Calculated properties

La/P co-doped tetragonal HfO2 (P42/nmc) with 3.12% La and 3.12% P on the cation sites, no applied stress, one SQS realization with cell contents Hf30LaPO64 by r2SCAN+rVV10 (remark: the tetragonal cell is distorted, and is tetragonal only on average) => average Bader charge of La 2.15 e, average Bader charge of Hf 2.74 e, average Bader charge of P 3.87 e, average Bader charge of O -1.38 e
tetragonal (P42/nmc) phase of ZrO2 doped with La on 6.25% of cation sites, with 1.56% of the O sites vacant for charge compensation, epitaxially strained to the (111) plane of the polar phase at -3% biaxial strain, in its own lowest-energy orientation, single Zr30La2O63 SQS by r2SCAN+rVV10 (remark: the tetragonal cell is distorted, and is tetragonal only on average) => average Bader charge of La 2.15 e